silicon (100) surface, 2×1 dimer reconstruction, with one hydrogen atom on each dimer atom, reaction Ru(tmm)(CO)3 → Ru(tmm)(CO)2* + CO (Ru(tmm)(CO)3 = tricarbonyl(trimethylenemethane)ruthenium), 1.18 nm² cell, gas at 10 Pa; transition-state theory on r²SCAN+rVV10 (remark: not checked against measurements; with estimated vibrations); Arrhenius activation energy for desorption of the gaseous product at 250 °C 0.12 eV; log10 of the product desorption prefactor in s⁻¹ (250 °C) 12.7; log10 k_des (k_des in s⁻¹) for the gaseous product at 250 °C 11.5
O vacancy with added Cl near the amorphous SiO₂/amorphous InGaZnO₄ interface (model 2), 1.7 Å into the amorphous SiO2 from interface 1; HSE06 hybrid DFT (remark: one site in one model; includes a wider rearrangement of the stack; a nearby site is lower; a lower state of another sort isn't counted; not checked against measurements); energy required to remove the Cl atom to a free atom, with the Fermi level at the VBM of amorphous InGaZnO₄ 2.10 eV; E_bind of Cl (isolated-atom reference, positive = stable against loss of the atom), EF at mid-gap of amorphous InGaZnO₄ 3.41 eV
antipolar orthorhombic (Pbca) Hf₀.₅Zr₀.₅O₂ co-doped with 12.5 cat.% In and 12.5 cat.% Nb, stress-free, one quasi-random Hf12Zr12In4Nb4O64 cell; DFT (PBEsol) (remark: not checked against measurements); min(apc, bpc, cpc) 4.997 Å; bpc (apc ≤ bpc ≤ cpc) 5.059 Å; long-axis lattice parameter of the pseudocubic cell 5.225 Å
silver [Fm3̄m], cleavage fracture on a (111) plane decorated with Ge_Ag substitutional defects, 3.42 Ge per nm² or 1 per 4 primitive cells of the plane, neutral cell, cut between atomic planes 2.37 Å apart, with Ge in the crystal before cleaving; r2SCAN meta-GGA; Bader charge on Ge 0.01 e; minimum Ge-Ag distance 2.903 Å; elongation along the sheet normal 0.01 Å
O_i near the a-HfO₂/a-In₃GaZn₂O₈ interface, 0.9 Å into the amorphous HfO2 from interface 1, bonded to 2 Hf + 1 O at charge +1, bonded to 1 Hf + 1 In + 1 Zn at charge -2; HSE06 hybrid DFT (remark: one site in one model; a metastable level; this method missed its lab check); (-1/-2) charge transition level above the VBM of amorphous HfO₂ 1.64 eV; Ec − E(-1/-2), amorphous HfO₂ 3.92 eV
amorphous In-Ga-Zn oxide (In:Ga:Zn = 3:1:2), O atom (neighbours Zn at 2.01 Å (which has 5 O), In at 2.06 Å (4 O), In at 2.10 Å (6 O); 2.47 Å from the defect) at an O vacancy holding one H (charge +1; as H on metal; the missing O was bonded to 3 In and 1 Zn; nearest metals Zn at 1.8 Å, In at 2.1 Å, In at 2.5 Å, In at 2.6 Å and Zn at 3.6 Å); r²SCAN ΔSCF (remark: not checked against measurements; a learned potential made the glass; without the cell's charged background, about 0.2 eV higher per unit of positive charge); O 1s core-level binding energy shift relative to the O average in the defect-free film -0.49 eV
hydroxylated anatase TiO₂(001) surface (4.7 terminal OH/nm²), C atom (in C4H12N, which has no bond to the surface; bonded to 2 H, N and C) of reacted BuNH2 (turned into C4H12N (with H from the slab, with no bond to the surface)), coverage 0.78 per nm²; HSE06 ΔSCF on r²SCAN+rVV10 geometries (remark: not checked against measurements; the real surface's full reconstruction is left out; other products may be lower); core-level C 1s binding-energy shift (relative to C bonded to 2 H, N and C in gaseous BuNH2) 1.01 eV
amorphous In-Ga-O with In:Ga = 2:1, O atom (bonded to 3 In and 1 Ga; 3.39 Å from the defect) at an O vacancy holding two H (charge 0; as two H on metals; the missing O was bonded to 4 In; nearest metals In at 2.1 Å, In at 2.2 Å, In at 2.6 Å, In at 2.6 Å and In at 3.5 Å); LAK on r²SCAN geometries (remark: such values missed their lab check; a learned potential made the glass); ¹⁷O C_Q 2.72 MHz
titanium disilicide [Fddd], suspended 1 nm diameter [001]-oriented nanowire, with a the shortest axis and c the longest, 48 atoms per repeat, as Ti16Si32, 300 K, current along the wire; PBEsol on rescaled r²SCAN geometries (remark: not checked against measurements; partly reconstructed from the ideal cut; functionals differ widely on its moments; the k-mesh may miscount a channel); Sharvin conductance 1.65 G₀; Sharvin conductance per unit cross section GSh/A 0.164 ×10¹⁵ S/m²; area-normalized ballistic conductance relative to bulk 0.305; bulk-normalized conductivity (CRTA, same τ as bulk) 0.0563; ratio of majority-spin to total ballistic conductance 45 %
a-InGaZnO (In:Ga:Zn = 4:2:3), O atom (bonded to 2 In and 2 Zn; 3.95 Å from the defect) at interstitial H (charge -1; as a hydroxyl; nearest metals In at 2.3 Å, Zn at 2.5 Å, In at 2.6 Å, Zn at 2.8 Å and In at 2.9 Å); r2SCAN meta-GGA (remark: not checked against measurements; a learned potential made the glass; metals trap two of the electrons, and in HSE06 such forms are almost never as stable as charge +1; includes a lasting rearrangement of the glass; without the cell's charged background, about 0.2 eV higher per unit of positive charge; with the core hole its sign may differ); O 1s binding energy shift in the initial-state approximation, relative to the O mean in the pristine film -0.07 eV; change in the atom's initial-state O 1s binding energy on introducing the defect -0.09 eV
bare W(110), reaction C2H5S* → C2H5* + S* at a full inhibitor layer of diethyl sulfide (bound by Et2S → C2H5S* + C2H5*; 2.7 per nm²), 1.48 nm² cell; transition-state theory on r²SCAN+rVV10 (remark: this method missed its lab check on layers' densities and losses; the loss may only thin the layer; the product can fall back, so it assumes a further step that takes 1 s; the products may lie far above their lowest places); common logarithm of the net per-site reaction rate in s⁻¹ at 150 °C, competition from other reactions ignored 10.5; common logarithm of the net per-site reaction rate in s⁻¹ at 250 °C, competition from other reactions ignored 8.6; common logarithm of the net per-site reaction rate in s⁻¹ at 350 °C, competition from other reactions ignored 7.2; common logarithm of the net per-site reaction rate in s⁻¹ at 450 °C, competition from other reactions ignored 6.2
the gas-phase ion-pair formation e⁻ + MoOCl(OH) → MoCl(OH)⁺ + O⁻ + e⁻; B2GP-PLYP-D3(BJ)//ωB97X-D3(BJ) (remark: not checked against measurements); thermodynamic energy threshold E_thr at 0 K 13.34 eV
amorphous In-Zn oxide (In:Zn = 1:5), Zn atom (neighbours O at 1.86, 1.93, 2.00 and 2.06 Å; nearest metal In at 2.93 Å; 4.37 Å from the defect) at interstitial H (charge 0; as H on metal; nearest metals Zn at 1.7 Å, Zn at 1.7 Å, In at 2.8 Å, Zn at 3.0 Å and In at 3.0 Å); r2SCAN meta-GGA (remark: a learned potential made the glass; the structure isn't a minimum in HSE06; the isotropic part lacks core polarization; this form is never the stable one in HSE06); ⁶⁷Zn isotropic hyperfine parameter A_iso -38.4 MHz; principal ⁶⁷Zn hyperfine coupling constant of smallest magnitude -28.3 MHz; ⁶⁷Zn hyperfine principal value (intermediate in magnitude) -35.3 MHz; largest-magnitude ⁶⁷Zn A-tensor principal component -51.5 MHz
MoPt [Pmma], r2SCAN structure, axes b < a < c; DFT (PBEsol); ballistic conductance per unit area across the (001) plane 0.506 ×10¹⁵ S/m²; ballistic conductance per unit area across the (100) plane 0.806 ×10¹⁵ S/m²; ballistic conductance per unit area across the (010) plane 0.865 ×10¹⁵ S/m²; ballistic conductance per unit area across the (110) plane 0.926 ×10¹⁵ S/m²; ballistic conductance per unit area across the (101) plane 0.724 ×10¹⁵ S/m²; ballistic conductance per unit area across the (011) plane 0.836 ×10¹⁵ S/m²
clean Pt(111), tricarbonyl(trimethylenemethane)ruthenium adsorbed on a full inhibitor layer of acetylacetone (enol) (bound by Hacac → C5H7O2* + ½ H2; 2.4 per nm²), less one molecule per cell,, 1.67 nm² cell; transition-state theory on rev-vdW-DF2//r²SCAN+rVV10 (remark: not checked against measurements; with estimated vibrations); Arrhenius activation energy of molecular desorption at 250 °C 2.05 eV; lg(k_des/s⁻¹), molecular desorption, T = 150 °C -5.6; lg(k_des/s⁻¹), molecular desorption, T = 250 °C -0.9; lg(k_des/s⁻¹), molecular desorption, T = 350 °C 2.3
gaseous Ti(NMe2), name: (dimethylamido)titanium; PBE0-D3(BJ)//ωB97X-D3(BJ) (remark: not checked against measurements; a ground state's spin is unsure); vertical ionization potential 6.09 eV; adiabatic ionisation potential (AIP) 5.89 eV; electron affinity at the fixed neutral geometry 0.52 eV; adiabatic electron affinity EA_ad 0.57 eV
face-centered cubic rhodium, migration of the Mn_Rh–V_Rh pair, path: the lowest for long-range travel; RPBE; migration barrier 1.61 eV
AlCl* on Ru(0001), 1.02 nm² cell; rev-vdW-DF2 (remark: not checked against measurements; the surface itself rearranges); average binding energy per adsorbate at 12.8 per nm², with negative meaning bound -2.67 eV
gaseous Mo(C4H6)(CO)⁻, doublet, anion of: (butadiene)(carbonyl)molybdenum; ωB97X-D3(BJ) (remark: a ground state's spin is unsure); Hirshfeld atomic charge of Mo 0.01 e; Hirshfeld charge on the butadiene ligand -0.59 e; q_Hirshfeld(CO) -0.42 e; spin population (Hirshfeld) of the molybdenum atom 0.89; Hirshfeld spin population on the butadiene ligand 0.07; carbonyl ligand Hirshfeld spin population 0.04
monolayer WS₂ with an adsorbed Mo_3 cluster, lowest flat-lying form; r²SCAN+rVV10 (remark: the flat form isn't level); minimum Mo-Mo interatomic distance in the cluster 2.07 Å; distance to the nearest surface S atom 2.31 Å; qB(cluster) 1.26 e; net spin magnetisation of the cluster by Hirshfeld partitioning 1.4 μB; E_adh (vs. isolated cluster at its as-adsorbed geometry, positive if bound) 2.92 eV
pentatitanium trisilicide [P6₃/mcm], Ag replacing Ti, the lowest of the inequivalent sites, rich limits set by the pure elements or spontaneous vacancies, ignoring other compounds; optB86b-vdW on r²SCAN geometries (remark: not checked against measurements); solution energy of Ag under Ti-rich conditions, relative to bulk Ag 1.79 eV; solution energy of Ag under Si-rich conditions, relative to bulk Ag 0.55 eV
amorphous In-Ga-O with In:Ga = 3:1, Ga atom (bonded to 4 O; to 5 O without the defect; 3.62 Å from the defect) at an O vacancy (charge 0; the missing O was bonded to 4 In; nearest metals In at 1.8 Å, In at 2.2 Å, In at 2.3 Å, In at 2.4 Å and Ga at 3.6 Å); HSE06 on r²SCAN geometries (remark: such values missed their lab check; a learned potential made the glass); C_Q(⁷¹Ga) 18.9 MHz
amorphous In-Ga-Zn oxide (In:Ga:Zn = 2:3:1), O atom (bonded to 3 In at 2.05 to 2.13 Å), defect-free, quenched sample 2; r2SCAN meta-GGA (remark: such values missed their lab check; a learned potential made the glass); ¹⁷O C_Q -4.09 MHz; ηQ 0.81
interstitial H in amorphous Ga-Zn oxide (Ga:Zn = 1:1), 162-atom sample no. 7; HSE06 (relaxed in HSE06) + transition-state theory with r²SCAN prefactors (remark: a learned potential made the glass; the activation energy is too high, to judge by measurements); log10 D (cm²/s) at 100 °C, q = +1 -18.9; log10 D (cm²/s) at 200 °C, q = +1 -15.2; log10 D (cm²/s) at 300 °C, q = +1 -12.8; log10 D (cm²/s) at 400 °C, q = +1 -11.1
OH-terminated a-SiO₂, 4.1 OH/nm², etch step (*O)SiF3 + H2O(g) → *OH + SiF3(OH)(g) (H2O breaking the last Si-O back bond; once the site has reacted with 2 HF), at a site where one Si atom starts bonded to F at 1.57, F at 1.57, F at 1.57, O at 1.59 Å, 1.45 nm² cell; r²SCAN+rVV10 (remark: this method missed its lab check on barriers; one patch of a glass that a learned potential made; one site of one small amorphous model; the surface is metastable, as it has a lower form); E(TS) − E(adsorbed state) 1.44 eV; energy of the TS referenced to the separated reactants 0.58 eV; reverse reaction barrier with the products still adsorbed 0.96 eV
gaseous W(CO)5, name: pentacarbonyltungsten; B2GP-PLYP-D3(BJ)//ωB97X-D3(BJ) (remark: not checked against measurements); vertical ionization potential 8.45 eV; adiabatic ionisation potential (AIP) 8.39 eV; electron affinity at the fixed neutral geometry 1.90 eV; adiabatic electron affinity EA_ad 2.16 eV; vertical electron detachment energy of the anion 2.27 eV
MoO₂Cl + I⁻ channel of DEA to gaseous MoO₂ClI; ωB97M-V//ωB97X-D3(BJ) (remark: not checked against measurements); thermodynamic energy threshold E_thr at 0 K -0.28 eV
amorphous form of InGaZnO₄, Ga atom (bonded to 5 O; to 6 O without the defect; 2.54 Å from the defect) at an O vacancy (charge +2; the missing O was bonded to 1 In, 2 Ga and 1 Zn; nearest metals Ga at 2.3 Å, In at 2.4 Å, Ga at 2.5 Å, Ga at 2.8 Å and Zn at 2.9 Å); r2SCAN meta-GGA (remark: not checked against measurements; a learned potential made the glass; without the cell's charged background, about 0.2 eV higher per unit of positive charge; with the core hole its sign may differ); Ga 1s binding energy shift in the initial-state approximation, relative to the Ga mean in the pristine film 0.44 eV; change in the atom's initial-state Ga 1s binding energy on introducing the defect 0.26 eV
TaCp(CO)3 adsorbed on Si-terminated TaSi2(10-12); optB88-vdW//rev-vdW-DF2 (remark: the same calculation in rev-vdW-DF2 missed its lab check; the surface itself rearranges); E_f (vs. Ta(s), CH₄(g), H₂O(g), H₂(g)) 8.43 eV
Br loss from adsorbed Mo(NH)Br₄ to give Mo(NH)Br₃* and Br* on β-Mo₂N(001) with Mo/N termination; harmonic transition-state theory on RPBE//rev-vdW-DF2; log₁₀ of the forward rate constant kf (s⁻¹) at 200 °C 10.1; log₁₀ of the forward rate constant kf (s⁻¹) at 300 °C 10.6; log₁₀ of the forward rate constant kf (s⁻¹) at 400 °C 10.9
antipolar orthorhombic (Pbca) ZrO2 with Si on 12.5% of the cation sites, stress-free, one quasi-random Zr28Si4O64 cell; DFT (PBEsol) (remark: not checked against measurements); min(apc, bpc, cpc) 5.006 Å; bpc (apc ≤ bpc ≤ cpc) 5.077 Å; long-axis lattice parameter of the pseudocubic cell 5.160 Å
amorphous Si₃N₄, surface groups: 4.3 NH₂/nm² + 4.3 NH/nm², reaction N-H* + Hf(NMe2)4 → N-Hf(NMe2)3* + HNMe2 (Hf(NMe2)4 = tetrakis(dimethylamido)hafnium) at a full inhibitor layer of 2,2,6,6-tetramethyl-3,5-heptanedione (enol) (bound by Hthd + NH2* → C11H19O2* + NH3; 1.7 per nm²), less one molecule per cell,, 1.16 nm² cell, gas at 10 Pa; transition-state theory on r²SCAN+rVV10 (remark: not checked against measurements; its edge-sharing tetrahedra may be unusually reactive; one patch of a glass that a learned potential made; the reference layer relaxed to a lower form; the slab has a lower form; with estimated vibrations); Arrhenius activation energy for reaction from the adsorbed state (250 °C) 0.98 eV; log10(ν / s⁻¹) of the reaction out of the adsorbed state at 250 °C 7.4; log10[k(250 °C)/s⁻¹] for the adsorbed precursor state reacting -2.0; base-10 logarithm of the reverse rate coefficient in s⁻¹ at 250 °C 3.8; log10 of the reaction probability per impingement at T = 250 °C -12.0